Relaxed structures from a DFT study of interstitial Li in InAl3As4 (P-43m)

They can include metastable forms and reference structures, such as a clean host or a free molecule. Learned potentials proposed many of the starting structures, and made any amorphous part.

A periodic cell (Al18As24In6Li, charge +1), relaxed in r2SCAN:
49
Lattice="-5.7807 -5.7807 5.7807 -5.7807 5.7807 5.7807 -5.7807 0 -11.5614" pbc="T T T"
As -7.278 1.489 -7.3
Al -8.668 -2.833 -5.785
In -5.774 0.003 -5.777
Al -8.669 2.834 -5.785
As -10.064 -4.273 -4.277
As -7.274 -1.498 -4.271
As -10.061 1.488 -4.273
Al -11.58 -2.875 -2.882
Al -5.779 -2.89 -2.888
Al -8.658 0.004 -2.893
Al -2.902 -0.002 -2.896
Al -11.538 2.904 -2.908
Al -5.759 2.876 -2.878
As -7.276 -4.271 -1.499
As -10.028 -1.526 -1.525
As -4.283 -1.499 -1.508
As -13.054 1.507 -1.511
As -7.286 1.512 -1.509
As -10.058 4.264 -1.49
Al -8.657 -2.893 0.008
Li -14.441 -0.009 -0.001
In -11.47 -0.002 -0.001
In -5.781 0.007 -0.002
In -0.088 -0.001 -0.002
Al -8.655 2.89 0.006
As -10.054 -4.271 1.498
As -13.059 -1.509 1.504
As -7.281 -1.5 1.502
As -1.53 -1.527 1.519
As -10.036 1.518 1.521
As -4.274 1.512 1.504
As -7.285 4.285 1.507
Al -5.783 -2.89 2.881
Al -14.453 0 2.946
Al -8.659 -0.002 2.891
Al -2.903 0.002 2.885
Al -5.801 2.877 2.871
As -7.306 -4.262 4.255
As -10.056 -1.497 4.268
As -4.285 -1.501 4.264
As -7.286 1.51 4.277
As -4.281 4.276 4.27
Al -8.685 -2.89 5.77
In -11.559 -0.006 5.779
In -5.787 0.001 5.769
Al -8.683 2.889 5.766
As -7.283 -1.517 7.266
As -10.062 1.512 7.275
Al -8.669 0.001 8.609

A periodic cell (Al18As24In6Li, charge +1), relaxed in r2SCAN with forces of up to 0.17 eV/Å left:
49
Lattice="-5.7807 -5.7807 5.7807 -5.7807 5.7807 5.7807 -5.7807 0 -11.5614" pbc="T T T"
Li -8.633 2.862 -8.669
As -7.225 1.44 -7.282
Al -8.634 -2.915 -5.812
In -5.701 -0.073 -5.758
Al -8.643 2.872 -5.766
As -10.006 -4.298 -4.303
As -7.27 -1.536 -4.297
As -10.034 1.482 -4.288
Al -11.508 -2.908 -2.92
Al -8.647 -0.028 -2.915
Al -2.871 -0.031 -2.926
Al -11.539 2.867 -2.912
Al -5.758 2.863 -2.922
As -7.261 -4.297 -1.535
As -10.031 -1.524 -1.529
As -4.247 -1.535 -1.544
As -13.037 1.483 -1.532
As -7.271 1.49 -1.544
As -10.022 4.245 -1.547
In -5.813 -0.074 -0.078
Al -8.647 -2.919 -0.036
In -11.535 -0.022 -0.029
Al -8.653 2.859 -0.029
As -4.289 1.444 1.448
As -10.022 -4.289 1.482
As -13.033 -1.521 1.483
As -7.279 -1.537 1.485
As -10.037 1.484 1.473
As -7.274 4.255 1.463
Al -5.764 -2.913 2.851
Al -2.876 -0.067 2.862
Al -14.417 -0.022 2.868
Al -8.663 -0.025 2.852
Al -11.538 2.859 2.86
Al -5.805 2.87 2.86
As -7.269 -4.298 4.23
As -4.257 -1.551 4.25
As -10.047 -1.524 4.237
As -7.29 1.48 4.243
As -4.295 4.29 4.288
Al -8.66 -2.912 5.711
In -11.545 -0.024 5.747
In -5.717 0.024 5.705
In -5.808 -5.749 5.805
Al -8.663 2.865 5.752
As -7.235 -1.494 7.217
As -10.046 1.485 7.25
As -7.268 4.233 7.258
Al -8.655 0.017 8.641

A periodic cell (Al36As48In12Li, charge +1), relaxed in r2SCAN:
97
Lattice="5.7807 11.5614 5.7807 5.7807 5.7807 -11.5614 -5.7807 11.5614 -5.7807" pbc="T T T"
As 1.509 18.848 -15.831
Al 0.002 14.446 -14.448
Al 2.893 17.331 -14.382
As 4.277 18.859 -13.06
As 4.266 24.632 -13.07
As 1.493 15.826 -13.046
In 0.002 11.575 -11.573
Al 2.896 14.447 -11.551
In 5.78 17.345 -11.553
In -0.002 17.351 -11.55
Al 2.886 20.231 -11.55
In 5.773 23.12 -11.566
As 4.283 10.057 -10.07
As 1.511 13.061 -10.05
As -1.504 15.832 -10.057
As 4.278 15.834 -10.056
As 7.287 18.849 -10.052
As 4.277 21.616 -10.058
As 1.51 18.844 -10.047
As 7.282 24.613 -10.044
Al 5.766 8.687 -8.655
Al 2.903 11.555 -8.676
Al 8.666 11.558 -8.67
Al 5.782 14.45 -8.67
Al 0.024 14.468 -8.684
Al 2.892 17.332 -8.67
Al 8.659 17.329 -8.677
Al 0.004 20.23 -8.671
Al 5.778 20.229 -8.671
Al 2.889 23.113 -8.673
As 4.273 7.282 -7.294
As 1.525 10.036 -7.3
As 7.287 10.052 -7.284
As -1.509 13.072 -7.294
As 4.271 13.069 -7.295
As 1.504 15.838 -7.274
As 7.28 15.836 -7.283
As 4.267 18.849 -7.294
As 10.028 18.867 -7.311
As 1.504 21.616 -7.285
As 7.279 21.616 -7.285
As 4.266 24.633 -7.297
Al 2.894 2.892 -5.787
In 0.003 5.779 -5.78
Al 2.903 8.663 -5.774
Li -2.884 11.556 -5.781
In 0.094 11.569 -5.784
In 5.78 11.567 -5.785
Al 8.658 14.443 -5.781
Al -2.889 14.521 -5.778
Al 2.904 14.454 -5.782
In 0.002 17.364 -5.786
In 5.778 17.351 -5.785
In 11.469 17.352 -5.783
Al 2.887 20.227 -5.788
Al 8.66 20.237 -5.777
As 1.512 7.283 -4.276
As -1.493 10.053 -4.278
As 4.285 10.053 -4.281
As 1.531 13.081 -4.254
As 7.288 13.062 -4.272
As 4.284 15.838 -4.28
As 10.041 15.82 -4.265
As -1.489 15.853 -4.271
As 7.291 18.847 -4.272
As 1.514 18.851 -4.267
As 4.289 21.609 -4.295
Al 2.89 23.113 -2.958
Al 0.001 2.892 -2.896
Al 2.897 5.778 -2.89
Al 0.025 8.653 -2.872
Al 2.904 11.547 -2.886
Al 5.782 14.448 -2.893
Al 0.002 14.453 -2.886
Al 2.888 17.323 -2.895
Al 8.662 17.335 -2.885
Al -0.021 20.214 -2.908
Al 5.782 20.226 -2.895
As 1.492 4.29 -1.511
As -1.516 7.293 -1.517
As 4.268 7.295 -1.513
As 1.503 10.062 -1.5
As 4.269 13.073 -1.513
As 1.503 15.834 -1.5
As 7.282 15.834 -1.503
As 4.276 18.837 -1.522
As 1.496 21.615 -1.503
In -0.001 5.803 0
Al 2.891 8.669 0.002
In 5.777 11.565 -0.013
Al 2.889 14.445 0.002
Al 2.89 20.164 0.002
As 1.512 7.29 1.51
As 4.279 10.062 1.499
As 7.282 13.075 1.495
As 4.278 15.835 1.499
Al 2.894 17.324 2.894

A periodic cell (Al18As24In6Li, charge +1), relaxed in r2SCAN with forces of up to 0.10 eV/Å left:
49
Lattice="-5.7807 -5.7807 5.7807 -5.7807 5.7807 5.7807 -5.7807 0 -11.5614" pbc="T T T"
As -7.311 1.501 -7.29
Al -8.676 -2.886 -5.823
In -5.731 0.05 -5.83
Al -8.683 2.887 -5.78
As -10.095 -4.313 -4.313
As -7.253 -1.466 -4.314
As -10.068 1.506 -4.284
Al -11.609 -2.889 -2.897
Li -8.659 -2.909 -2.885
Al -8.675 0.04 -2.891
Al -2.889 -0.003 -2.882
Al -11.564 2.888 -2.901
Al -5.786 2.889 -2.88
As -7.253 -4.312 -1.47
As -10.098 -1.471 -1.471
As -4.271 -1.501 -1.496
As -13.068 1.504 -1.524
As -7.28 1.506 -1.498
As -10.057 4.253 -1.504
Al -8.671 -2.884 0.043
In -5.777 0 0.003
Al -8.661 2.888 0.001
In -11.601 0.053 0.051
As -10.056 -4.275 1.527
As -13.066 -1.524 1.502
As -7.278 -1.499 1.511
As -1.516 -1.513 1.514
As -10.032 1.506 1.513
As -4.28 1.508 1.505
As -7.298 4.269 1.516
Al -5.783 -2.893 2.889
Al -14.456 -0.044 2.888
Al -8.66 -0.003 2.899
Al -2.904 -0.003 2.88
Al -11.523 2.896 2.891
Al -5.784 2.883 2.891
As -7.294 -4.265 4.27
As -10.048 -1.515 4.265
As -4.285 -1.5 4.266
As -7.287 1.507 4.276
As -4.267 4.267 4.264
In -5.832 5.728 5.728
Al -8.677 -2.896 5.785
In -11.514 -0.054 5.827
In -5.786 -0.001 5.773
Al -8.67 2.885 5.778
As -7.296 -1.497 7.274
As -10.053 1.514 7.291
Al -8.676 -0.002 8.665

A periodic cell (Al18As24In6Li, charge +1), relaxed in r2SCAN:
49
Lattice="-5.7807 -5.7807 5.7807 -5.7807 5.7807 5.7807 -5.7807 0 -11.5614" pbc="T T T"
As -7.289 -1.503 -10.028
Al -8.662 0.02 -8.65
As -10.051 -1.495 -7.282
As -7.277 1.509 -7.269
In -5.769 0.017 -5.765
Al -8.651 2.892 -5.77
In -11.554 5.764 -5.756
Al -8.678 -2.855 -5.747
In -11.544 -0.015 -5.741
As -10.069 -4.261 -4.271
As -7.281 -1.474 -4.262
As -10.05 1.522 -4.265
As -13.09 -1.501 -4.247
Al -11.568 -2.889 -2.866
Al -5.76 -2.848 -2.899
Al -8.671 0.018 -2.877
Al -2.885 -0.017 -2.893
Al -11.527 2.921 -2.875
Al -5.779 2.887 -2.859
Al -14.352 0.09 -2.777
As -7.368 -4.175 -1.574
As -15.823 -1.499 -1.509
As -10.067 -1.483 -1.502
As -4.264 -1.498 -1.476
As -7.288 1.51 -1.49
As -10.033 4.29 -1.47
As -13.003 1.574 -1.426
Al -8.7 -2.847 0.031
In -11.537 0.001 0.048
In -5.785 0.016 0.008
Al -8.644 2.892 0.023
As -10.046 -4.266 1.532
As -13.058 -1.503 1.529
As -7.274 -1.498 1.525
As -10.033 1.518 1.539
As -4.274 1.53 1.519
As -7.227 4.277 1.517
Al -5.758 -2.887 2.89
Al -14.475 -0.002 2.879
Al -8.681 -0.019 2.914
Al -5.842 2.804 2.996
As -7.236 -4.318 4.241
As -10.062 -1.507 4.339
As -7.329 1.457 4.349
Al -8.587 -2.968 5.732
In -11.687 0.124 5.662
Al -8.68 2.894 5.822
Li -10.13 -1.391 7.249
As -10.059 1.455 7.298

A periodic cell (Al18As24In6Li, charge +1), relaxed in HSE06:
49
Lattice="-5.7807 -5.7807 5.7807 -5.7807 5.7807 5.7807 -5.7807 0 -11.5614" pbc="T T T"
As -7.274 1.485 -7.293
Al -8.668 -2.832 -5.784
In -5.772 0 -5.779
Al -8.669 2.835 -5.784
As -10.069 -4.277 -4.282
As -7.271 -1.492 -4.274
As -10.067 1.484 -4.278
Al -11.581 -2.875 -2.882
Al -5.781 -2.89 -2.888
Al -8.658 0.006 -2.892
Al -2.902 0.001 -2.896
Al -11.54 2.904 -2.908
Al -5.76 2.876 -2.877
As -7.272 -4.275 -1.492
As -10.03 -1.524 -1.523
As -4.284 -1.497 -1.506
As -13.05 1.504 -1.504
As -7.282 1.508 -1.503
As -10.06 4.266 -1.488
Al -8.657 -2.893 0.009
Li -14.441 -0.009 -0.001
In -11.469 -0.005 -0.003
In -5.779 0.004 -0.004
In -0.087 -0.004 -0.004
Al -8.656 2.891 0.008
As -10.059 -4.275 1.493
As -13.055 -1.503 1.501
As -7.277 -1.494 1.499
As -1.526 -1.521 1.515
As -10.041 1.514 1.516
As -4.279 1.508 1.499
As -7.282 4.291 1.504
Al -5.784 -2.89 2.881
Al -14.453 0.002 2.947
Al -8.659 0.001 2.891
Al -2.903 0.005 2.885
Al -5.802 2.876 2.871
As -7.302 -4.265 4.262
As -10.058 -1.495 4.27
As -4.287 -1.498 4.266
As -7.282 1.507 4.283
As -4.283 4.278 4.272
Al -8.685 -2.889 5.771
In -11.558 -0.009 5.777
In -5.785 -0.002 5.767
Al -8.684 2.89 5.768
As -7.28 -1.511 7.262
As -10.068 1.508 7.27
Al -8.669 0.004 8.61

A periodic cell (Al18As24In6Li, net moment 1 μB), relaxed in HSE06:
49
Lattice="-5.7807 -5.7807 5.7807 -5.7807 5.7807 5.7807 -5.7807 0 -11.5614" pbc="T T T"
Al -8.67 -0.007 -8.664
As -7.272 1.499 -7.296
Al -8.669 -2.812 -5.784
In -5.781 -0.017 -5.787
Al -8.668 2.854 -5.783
As -10.068 -4.268 -4.287
As -7.27 -1.502 -4.26
As -10.068 1.498 -4.276
Al -11.579 -2.852 -2.885
Al -8.672 -0.004 -2.904
Al -2.896 0.019 -2.896
Al -11.54 2.928 -2.903
Al -5.755 2.866 -2.875
As -7.286 -4.273 -1.506
As -10.021 -1.532 -1.518
As -4.276 -1.489 -1.51
As -13.053 1.513 -1.504
As -7.296 1.507 -1.519
As -10.043 4.261 -1.485
Al -8.652 -2.904 0.017
Li -14.443 -0.008 -0.002
In -11.475 -0.021 -0.011
In -5.776 0.032 -0.007
In -0.081 -0.027 0
Al -8.648 2.878 0.013
As -10.064 -4.28 1.49
As -13.056 -1.504 1.51
As -7.279 -1.486 1.497
As -1.537 -1.53 1.514
As -10.047 1.513 1.512
As -4.269 1.507 1.517
As -7.281 4.294 1.503
Al -5.794 -2.896 2.874
Al -14.464 -0.005 2.934
Al -8.659 0.019 2.892
Al -11.552 2.882 2.901
Al -5.808 2.871 2.869
As -7.295 -4.266 4.27
As -10.056 -1.489 4.267
As -4.29 -1.506 4.254
As -7.277 1.503 4.289
As -4.282 4.273 4.266
Al -8.695 -2.899 5.766
In -11.558 0.019 5.775
In -5.777 -0.022 5.776
Al -8.69 2.88 5.761
As -7.295 -1.517 7.262
As -10.057 1.509 7.285
Al -8.662 -0.008 8.621

A periodic cell (Al18As24In6Li, charge +1), relaxed in DD-RSH-CAM:
49
Lattice="-5.7807 -5.7807 5.7807 -5.7807 5.7807 5.7807 -5.7807 0 -11.5614" pbc="T T T"
As -7.278 1.489 -7.3
Al -8.668 -2.833 -5.785
In -5.774 0.003 -5.777
Al -8.669 2.834 -5.785
As -10.064 -4.273 -4.277
As -7.274 -1.498 -4.271
As -10.061 1.488 -4.273
Al -11.58 -2.875 -2.882
Al -5.779 -2.89 -2.888
Al -8.658 0.004 -2.893
Al -2.902 -0.002 -2.896
Al -11.538 2.904 -2.908
Al -5.759 2.876 -2.878
As -7.276 -4.271 -1.499
As -10.028 -1.526 -1.525
As -4.283 -1.499 -1.508
As -13.054 1.507 -1.511
As -7.286 1.512 -1.509
As -10.058 4.264 -1.49
Al -8.657 -2.893 0.008
Li -14.441 -0.009 -0.001
In -11.47 -0.002 -0.001
In -5.781 0.007 -0.002
In -0.088 -0.001 -0.002
Al -8.655 2.89 0.006
As -10.054 -4.271 1.498
As -13.059 -1.509 1.504
As -7.281 -1.5 1.502
As -1.53 -1.527 1.519
As -10.036 1.518 1.521
As -4.274 1.512 1.504
As -7.285 4.285 1.507
Al -5.783 -2.89 2.881
Al -14.453 0 2.946
Al -8.659 -0.002 2.891
Al -2.903 0.002 2.885
Al -5.801 2.877 2.871
As -7.306 -4.262 4.255
As -10.056 -1.497 4.268
As -4.285 -1.501 4.264
As -7.286 1.51 4.277
As -4.281 4.276 4.27
Al -8.685 -2.89 5.77
In -11.559 -0.006 5.779
In -5.787 0.001 5.769
Al -8.683 2.889 5.766
As -7.283 -1.517 7.266
As -10.062 1.512 7.275
Al -8.669 0.001 8.609

A periodic cell (Al18As24In6Li, net moment 1 μB), relaxed in DD-RSH-CAM:
49
Lattice="-5.7807 -5.7807 5.7807 -5.7807 5.7807 5.7807 -5.7807 0 -11.5614" pbc="T T T"
Al -8.671 -0.007 -8.664
As -7.273 1.5 -7.297
Al -8.669 -2.813 -5.784
In -5.781 -0.017 -5.788
Al -8.668 2.854 -5.784
As -10.067 -4.267 -4.286
As -7.271 -1.502 -4.26
As -10.066 1.499 -4.275
Al -11.58 -2.852 -2.886
Al -8.672 -0.005 -2.903
Al -2.896 0.018 -2.896
Al -11.539 2.928 -2.903
Al -5.755 2.867 -2.875
As -7.287 -4.273 -1.507
As -10.02 -1.534 -1.52
As -4.276 -1.491 -1.511
As -13.054 1.514 -1.505
As -7.296 1.508 -1.52
As -10.043 4.261 -1.486
Al -8.652 -2.904 0.016
Li -14.444 -0.007 -0.002
In -11.475 -0.021 -0.012
In -5.777 0.032 -0.007
In -0.082 -0.026 0.001
Al -8.648 2.878 0.013
As -10.063 -4.28 1.49
As -13.056 -1.505 1.51
As -7.279 -1.487 1.498
As -1.538 -1.531 1.516
As -10.046 1.514 1.513
As -4.268 1.507 1.518
As -7.282 4.293 1.503
Al -5.793 -2.897 2.874
Al -14.463 -0.005 2.933
Al -8.659 0.018 2.892
Al -11.553 2.882 2.9
Al -5.807 2.871 2.87
As -7.297 -4.265 4.268
As -10.055 -1.491 4.267
As -4.289 -1.507 4.253
As -7.278 1.504 4.289
As -4.282 4.273 4.266
Al -8.694 -2.899 5.766
In -11.558 0.019 5.775
In -5.777 -0.021 5.776
Al -8.69 2.88 5.762
As -7.296 -1.517 7.263
As -10.057 1.509 7.285
Al -8.662 -0.007 8.622
